Simulation summary

Task: estimate the r2SCAN with semicore states result for an O atom (bonded to 1 In and 3 Ga at 1.86 to 2.39 Å) in amorphous In-Ga mixed oxide with a molar In-to-Ga ratio of 1:2 (quenched structure 7, no defects) (remark: such values missed their lab check; a learned potential made the glass).
Answer: oxygen-17 quadrupolar coupling C_Q 3.78 MHz